Computed values

[Boltzmann equation in r2SCAN+rVV10] CdZn4Te5 in P3m1: share of the lattice thermal conductivity that is tunnelling between modes at 300 K by the Boltzmann equation in r2SCAN = 3.00 %, ratio of the best direction's lattice thermal conductivity to the worst's at 300 K by the Boltzmann equation in r2SCAN = 1.75, lattice thermal conductivity in its worst direction at 300 K by the Boltzmann equation in r2SCAN = 3.95 W/(m K), mean width of the phonons, as a share of their frequency, at 300 K by the Boltzmann equation in r2SCAN = 1.30 %, mean lattice thermal conductivity at 300 K by the Boltzmann equation in r2SCAN = 5.92 W/(m K)
[r2SCAN] (211) SrPd2Au4 surface in I4/mmm, #139: work function = 4.26 eV
[r2SCAN+rVV10] ZnTe: density = 5.67 g/cm³, energy above competing phases = -365 meV/atom, cohesive energy = 2.61 eV/atom; vs experiment: density 5.636 g/cm³ (300 K), cohesive energy 2.28 eV per atom (heats of formation)
[r2SCAN's bands fitted to HSE06's (with spin-orbit coupling)] aragonite-type PbCO3: band gap of the bands used, in HSE06 with spin-orbit coupling = 4.49 eV